Calculated properties

When AgGaP2S6 (monolayer, CuInP2S6-type) (nonpolar reference, fully relaxed) is calculated with PBEsol (remark: not checked against measurements; it has no polar well), the energy relative to the polar form is 0.0 meV per 10-atom cell. We ran optB88-vdW on rev-vdW-DF2 geometries on an ordered monolayer of the amine C6H7N (R-NH2 → RNH2*, R = phenyl) on Pt(111) (clean surface) (3.75 × 10¹⁴ molecules/cm², 1 per cell) (remark: not checked against measurements; noisy by about 0.05 eV) and found that its work function of the uncoated surface is 6.00 eV. We ran rev-vdW-DF2//r2SCAN+rVV10 on the reaction O-H* + ZnMe2 → O-ZnMe* + CH4 (first ligand exchange) on hydroxylated rutile SnO2 (110) surface with terminal and bridging OH densities of 4.7 and 4.7 nm⁻² respectively (1.29 nm² slab cell) (remark: r2SCAN+rVV10 missed its lab check on barriers; sensitive to the slab's thickness) and found that its activation barrier (from the adsorbed state) is 0.44 eV, its transition-state energy (relative to the separated reactants) is 0.13 eV, its reverse barrier (from the adsorbed products) is 1.64 eV and its overall barrier (largest rise from any state to a later one, desorption included) is 0.44 eV. When the gas-phase formation of MoClF4 and SiCl3F from MoF5 and SiCl4 via ligand exchange is calculated with ωB97M-V//ωB97X-D3(BJ) (remark: not checked against measurements), the activation enthalpy at 298 K (from separated reactants, doublet path) is 28.1 kJ/mol. When an O atom (bonded to 2 In and 1 Ga; 3.72 Å from the defect) at interstitial H (charge -1; as H on metal; nearest metals In at 1.7 Å, Ga at 2.6 Å, In at 2.8 Å, In at 3.0 Å and In at 3.4 Å) in amorphous indium-gallium oxide (2:1 In:Ga) is calculated with r²SCAN (remark: such values missed their lab check; a learned potential made the glass; usually not the lowest form at this charge; includes a lasting rearrangement of the glass), the quadrupole coupling C_Q of ¹⁷O is 4.71 MHz and the field-gradient asymmetry η is 0.67. We ran HISS on an O vacancy in amorphous In-Ga oxide (In:Ga = 1:2) (mean over sites) (remark: a learned potential made the glass; not checked against measurements; some of its traps are shallow in r2SCAN, and may ionise in a larger cell) and found that its transition level below conduction band (+2/0) is 0.32 eV and its transition level below conduction band (+2/0, after any downhill hop at each charge) is 0.17 eV. When an unsupported (112) nanosheet comprising 8 cationic layers of t-Hf0.5Zr0.5O2 (P42/nmc) (indexing cell: 3.6 × 3.6 × 5.2 Å, cation order: alternating Hf/Zr planes, HCl coverage: 3 per 37 Å² cell on each face) is calculated with r2SCAN on r2SCAN+rVV10 geometries (remark: not checked against measurements; it may have no barrier to the lower form; sensitive to the arrangement of H; only metastable), the magnitude of the difference between its faces' vacuum levels is 0.15 eV. We ran DD-PBE0 on HSE06 geometries on interstitial Ir in monoclinic hafnium oxide (charge 0, spin 1/2, about C1 symmetry, nucleus: Ir with 4 O at 2.07 to 2.47 Å and 4 Hf at 2.51 to 2.83 Å, part of the defect and with the most spin) (remark: transition-metal guests' couplings missed their lab check; this charge is never the stable one; the orbital term is left out, and may be large; the isotropic part lacks core polarization) and found that its axial ¹⁹³Ir hyperfine coupling b (A∥ = a + 2b) is -14.9 MHz. When Al(CH3)F(ads) → Al(CH3)(ads) + F(ads) on Al-terminated NiAl(100) is calculated with rev-vdW-DF2 (remark: this method missed its lab check), the activation barrier from the adsorbed reactant is 0.38 eV. When the band of the bend of GeH bonded to Ge and two Si (2 modes per cell) at the reacting site before the step Br* + H* → HBr(g) (at the two atoms of one dimer (Ge-Br and Ge-H)) on otherwise H-passivated Si(001)-(2×1) surface (lateral cell size 2.4 nm²) is calculated with PBEsol (remark: not checked against measurements; rough, from few k-points), the infrared intensity (per cell, summed over both in-plane directions) is 610 km/mol. We ran rev-vdW-DF2//r2SCAN+rVV10 on the etch reaction ZnF2(s) + Htfac(g) → ZnF(tfac)(g) + HF(g) (tfac = trifluoroacetylacetonate) of ZnF2(s) [P42/mnm] (remark: only r2SCAN+rVV10 has a lab check's verdict) and found that its overall reaction energy per atom removed is 1.84 eV. When gaseous PtBr3 (name: platinum tribromide) is calculated with G0W0@ωB97X-D3(BJ)//ωB97X-D3(BJ) (remark: not checked against measurements), the binding energy of occupied level 1 (counted from the highest, with levels of like energy grouped) is 9.7 eV, the binding energy of occupied level 2 (counted from the highest, with levels of like energy grouped) is 10.0 eV, the binding energy of occupied level 3 (counted from the highest, with levels of like energy grouped) is 10.0 eV, the binding energy of occupied level 4 (counted from the highest, with levels of like energy grouped) is 10.2 eV, the binding energy of occupied level 5 (counted from the highest, with levels of like energy grouped) is 10.2 eV and the binding energy of occupied level 6 (counted from the highest, with levels of like energy grouped) is 10.3 eV.